Formula	Space group	System	Method	Result
Al2Sr4Ge2AsP	#6	-	DFT (LDA)	median of the energy distribution of optical transitions 2.115 eV
MgAsP	#21	+1.5% shear strain between [001] and [010]	DFT-PBEsol	median of the energy distribution of optical transitions 3.653 eV; total energy per atom referenced to zero strain 0.409 meV/atom; τ_shear 0.389 GPa
CaPbC2O6	R-3	-	DFT (r2SCAN)	median of the energy distribution of optical transitions 8.291 eV
ZrNaPO5	#15	+1.2% biaxial strain in the (001) plane	DFT-PBEsol	median of the energy distribution of optical transitions 9.332 eV; total energy per atom referenced to zero strain 1.517 meV/atom; average in-plane normal stress (+ tensile, − compressive) 1.857 GPa
bismuth selenochloride (BiSeCl)	#11	-	MVS	median of the energy distribution of optical transitions 5.267 eV
Ag3LiNaKP2	#160	on the lattice of KNaLiAu3P2	DFT-PBEsol	median of the energy distribution of optical transitions 2.414 eV
Ba2CuInO3S	P4/nmm	-	DFT-PBEsol	median of the energy distribution of optical transitions 5.843 eV
silicon diselenide (SiSe2)	#72	at 4 GPa	rev-vdW-DF2	median of the energy distribution of optical transitions 5.229 eV
Al2Ca4Ge2AsP	#6	on the lattice of Sr4Al2Ge2AsP	DFT-PBEsol	median of the energy distribution of optical transitions 2.156 eV
AgLaPbSe3	#11	on the lattice of BaLaAgSe3	DFT (r2SCAN)	median of the energy distribution of optical transitions 3.948 eV
Be2Si2BiAs3	C2	-	PBEsol+D3(BJ)	median of the energy distribution of optical transitions 3.731 eV
LiAgBa2Te2F2	#115	+6.75% shear strain between [001] and [100]	mBEEF	median of the energy distribution of optical transitions 5.360 eV